DFT results

[DFT (LDA)] ordered ZnSe0.5S0.5 (P-4m2, tetragonal): energy of formation = -0.77 eV/atom
[mTASK] Cs3ScF6 (Fm-3m, cubic), lattice fixed to that of Cs3TbF6 (remark: doubtful): mean electron mass = 7.83 m_e
[DFT-PBEsol] HfC12 (Fm-3m), on the lattice of HfB12: density of states within about 0.4 eV of the Fermi level = 0.429 states/eV per atom
[PET-MAD-S 1.6+D3(BJ) (machine-learned potential)] C18H10Br2N2O4 (P21/c), at 0.5 GPa (remark: doubtful: the cell's symmetry or starting geometry may have kept it from a lower structure; without LO-TO splitting): top optical phonon = 3201 cm-1
[MS2] B2 VRu, relaxed from the CsCl structure type: density of states within about 0.2 eV of the Fermi level = 1.560 states/eV per atom, mean Fermi velocity = 3.228 10⁵ m/s
[DFT (r2SCAN)] LaPbBi2 (P4/mmm, tetragonal): shear modulus (Hill average) = 13.79 GPa, Young's modulus (Hill average) = 38.04 GPa, elastic constant C11 = 60.67 GPa, elastic constant C12 = 42.83 GPa, elastic constant C13 = 50.56 GPa, elastic constant C33 = 70.53 GPa
[DFT-PBEsol] Cr2GaN (R3m), no spin: density of states within about 0.4 eV of the Fermi level = 1.069 states/eV per atom, energy relative to the ferromagnetic start = 2.66 meV per Cr atom
[HSE06+D3] bcc SF6 (Im-3m, cubic), at 4 gigapascals (remark: doubtful: two programs disagree under rev-vdW-DF2): change in volume = -15.38 %